Calculated properties

Calculations on trigonal Fe5Sn [P-3m1, no. 164] (-1.5% biaxial strain parallel to (0001)) with PBEsol (remark: doubtful) yield an energy relative to the unstrained cell of 7.043 meV/atom.